First-principles data

Task: estimate the r2SCAN+U shifted to the HSE06 gap result for Na₂AgNiF₆ (P2₁/c, No. 14).
Answer: calculated E_onset − E_g 0.24 eV, energy at which direct absorption first reaches 10 per micrometre 2.18 eV, direct absorption coefficient at 589 nm 4.3 per μm and photovoltaic efficiency limit of a 0.5 μm film from direct optical transitions 18.6 %

Q: What does r2SCAN+rVV10 shifted to the HSE06 gap give for Rb₃K₂AuBi₂ (R3̄m, No. 166)?
A: The calculated E_onset − E_g is 0.57 eV, the energy at which direct absorption first reaches 10 per micrometre is 2.00 eV, the direct absorption coefficient at 589 nm is 14 per μm and the photovoltaic efficiency limit of a 0.5 μm film from direct optical transitions is 17.8 %.

Q: What does r2SCAN+rVV10 shifted to the HSE06 gap give for tetradymite (Bi₁₄Te₁₃S₈)?
A: The calculated E_onset − E_g is 0.38 eV, the energy at which direct absorption first reaches 10 per micrometre is 1.73 eV, the direct absorption coefficient at 589 nm is 36 per μm and the photovoltaic efficiency limit of a 0.5 μm film from direct optical transitions is 21.2 %.

Q: What does r2SCAN+rVV10 shifted to the HSE06 gap give for Cs₃Rb(O₂)₄ (I4̄2m, No. 121)?
A: The calculated E_onset − E_g is 0.10 eV, the energy at which direct absorption first reaches 10 per micrometre is 2.72 eV, the direct absorption coefficient at 589 nm is 0.00 per μm and the photovoltaic efficiency limit of a 0.5 μm film from direct optical transitions is 7.2 %.

Task: estimate the r2SCAN+rVV10 shifted to the HSE06 gap result for ZnInGaSe₃S (P1, No. 1).
Answer: calculated E_onset − E_g 0.05 eV, energy at which direct absorption first reaches 10 per micrometre 3.39 eV, direct absorption coefficient at 589 nm 0.00 per μm and photovoltaic efficiency limit of a 0.5 μm film from direct optical transitions 12.8 %

Q: What does r2SCAN shifted to the HSE06 gap give for Li₂CaPuO₆ (R3̄, No. 148)?
A: The calculated E_onset − E_g is 0.02 eV, the energy at which direct absorption first reaches 10 per micrometre is 2.53 eV, the direct absorption coefficient at 589 nm is 0.00 per μm and the photovoltaic efficiency limit of a 0.5 μm film from direct optical transitions is 11.7 %.

Task: estimate the r2SCAN+U shifted to the HSE06 gap result for Ra2LaMoO6 (C2/m).
Answer: calculated E_onset − E_g 1.82 eV, energy at which direct absorption first reaches 10 per micrometre 3.11 eV, direct absorption coefficient at 589 nm 0.25 per μm and photovoltaic efficiency limit of a 0.5 μm film from direct optical transitions 8.0 %

Q: What does r2SCAN+rVV10 shifted to the HSE06 gap give for CdS (R3m)?
A: The calculated E_onset − E_g is 0.02 eV, the energy at which direct absorption first reaches 10 per micrometre is 3.42 eV, the direct absorption coefficient at 589 nm is 0.00 per μm and the photovoltaic efficiency limit of a 0.5 μm film from direct optical transitions is 18.4 %.

Q: What does r2SCAN shifted to the HSE06 gap with spin–orbit coupling give for Hg₂Cd₂ZnTe₅ (I4̄m2, No. 119)?
A: The calculated E_onset − E_g is 0.00 eV, the energy at which direct absorption first reaches 10 per micrometre is 1.74 eV, the direct absorption coefficient at 589 nm is 14 per μm and the photovoltaic efficiency limit of a 0.5 μm film from direct optical transitions is 18.9 %.

Q: What does r2SCAN+rVV10 shifted to the HSE06 gap give for Na₃Sc₃NpSe₈ (R3̄m, No. 166)?
A: The calculated E_onset − E_g is 0.25 eV, the energy at which direct absorption first reaches 10 per micrometre is 2.96 eV, the direct absorption coefficient at 589 nm is 0.00 per μm and the photovoltaic efficiency limit of a 0.5 μm film from direct optical transitions is 11.3 %.

Q: What does r2SCAN+rVV10 shifted to the HSE06 gap give for NaBa₂AcTe₄ (P2/m, No. 10)?
A: The calculated E_onset − E_g is 0.74 eV, the energy at which direct absorption first reaches 10 per micrometre is 2.75 eV, the direct absorption coefficient at 589 nm is 0.11 per μm and the photovoltaic efficiency limit of a 0.5 μm film from direct optical transitions is 9.9 %.

Q: What does r2SCAN shifted to the HSE06 gap give for Na₃Pb₂NbS₆ (C2/m, No. 12)?
A: The calculated E_onset − E_g is 0.10 eV, the energy at which direct absorption first reaches 10 per micrometre is 1.36 eV and the photovoltaic efficiency limit of a 0.5 μm film from direct optical transitions is 30.0 %.

Q: What does r2SCAN+rVV10 shifted to the HSE06 gap give for TlMnSbS₃ (P2₁/m, No. 11)?
A: The calculated E_onset − E_g is 0.19 eV, the energy at which direct absorption first reaches 10 per micrometre is 2.75 eV, the direct absorption coefficient at 589 nm is 0.61 per μm and the photovoltaic efficiency limit of a 0.5 μm film from direct optical transitions is 18.5 %.

Q: What does r2SCAN shifted to the HSE06 gap give for CsRbGa₃ (I4/mmm, No. 139)?
A: The calculated E_onset − E_g is 0.85 eV, the energy at which direct absorption first reaches 10 per micrometre is 1.31 eV, the direct absorption coefficient at 589 nm is 51 per μm and the photovoltaic efficiency limit of a 0.5 μm film from direct optical transitions is 1.7 %.

Q: What does r2SCAN+rVV10 shifted to the HSE06 gap give for C₄H₃CuI₂N₂ (P2₁/c, No. 14)?
A: The calculated E_onset − E_g is 0.18 eV, the energy at which direct absorption first reaches 10 per micrometre is 2.16 eV, the direct absorption coefficient at 589 nm is 2.7 per μm and the photovoltaic efficiency limit of a 0.5 μm film from direct optical transitions is 19.1 %.

Task: estimate the r2SCAN shifted to the HSE06 gap result for Bi2InS4F (C2/m).
Answer: calculated E_onset − E_g 0.16 eV, energy at which direct absorption first reaches 10 per micrometre 3.25 eV, direct absorption coefficient at 589 nm 0.00 per μm and photovoltaic efficiency limit of a 0.5 μm film from direct optical transitions 7.9 %

Q: What does r2SCAN shifted to the HSE06 gap give for Sr₂AgSbO₆ (P2₁/c, No. 14)?
A: The calculated E_onset − E_g is 0.15 eV, the energy at which direct absorption first reaches 10 per micrometre is 2.69 eV, the direct absorption coefficient at 589 nm is 0.00 per μm and the photovoltaic efficiency limit of a 0.5 μm film from direct optical transitions is 9.1 %.

Task: estimate the r2SCAN+U shifted to the HSE06 gap result for Bi₂CoGaO₆ (Cm, No. 8).
Answer: calculated E_onset − E_g 0.26 eV, energy at which direct absorption first reaches 10 per micrometre 3.35 eV, direct absorption coefficient at 589 nm 0.00 per μm and photovoltaic efficiency limit of a 0.5 μm film from direct optical transitions 5.0 %

Q: What does r2SCAN+U+rVV10 shifted to the HSE06 gap give for Rb₂WBr₄Cl₂ (C2/m, No. 12)?
A: The calculated E_onset − E_g is 0.33 eV, the energy at which direct absorption first reaches 10 per micrometre is 3.35 eV, the direct absorption coefficient at 589 nm is 0.26 per μm and the photovoltaic efficiency limit of a 0.5 μm film from direct optical transitions is 17.8 %.

Q: What does r2SCAN+rVV10 shifted to the HSE06 gap give for PtGeS₃ (C2/m, No. 12)?
A: The calculated E_onset − E_g is 0.44 eV, the energy at which direct absorption first reaches 10 per micrometre is 3.14 eV, the direct absorption coefficient at 589 nm is 0.061 per μm and the photovoltaic efficiency limit of a 0.5 μm film from direct optical transitions is 11.4 %.

Q: What does r2SCAN shifted to the HSE06 gap give for Ba₃ScNp₂O₉ (Cm, No. 8)?
A: The calculated E_onset − E_g is 0.83 eV, the energy at which direct absorption first reaches 10 per micrometre is 3.38 eV, the direct absorption coefficient at 589 nm is 0.00 per μm and the photovoltaic efficiency limit of a 0.5 μm film from direct optical transitions is 1.6 %.

Task: estimate the r2SCAN+rVV10 shifted to the HSE06 gap result for BaAg₂RuCl₈ (P1̄, No. 2).
Answer: calculated E_onset − E_g 0.02 eV, energy at which direct absorption first reaches 10 per micrometre 1.00 eV, direct absorption coefficient at 589 nm 13 per μm and photovoltaic efficiency limit of a 0.5 μm film from direct optical transitions 28.9 %

Q: What does r2SCAN+rVV10 shifted to the HSE06 gap give for InSb₂Se₄Br (C2/m, No. 12)?
A: The calculated E_onset − E_g is 0.11 eV, the energy at which direct absorption first reaches 10 per micrometre is 2.19 eV, the direct absorption coefficient at 589 nm is 7.6 per μm and the photovoltaic efficiency limit of a 0.5 μm film from direct optical transitions is 26.3 %.

Q: What does r2SCAN+rVV10 shifted to the HSE06 gap give for LuH₂Br (R3̄m, No. 166)?
A: The calculated E_onset − E_g is 0.42 eV, the energy at which direct absorption first reaches 10 per micrometre is 2.78 eV, the direct absorption coefficient at 589 nm is 0.00 per μm and the photovoltaic efficiency limit of a 0.5 μm film from direct optical transitions is 6.7 %.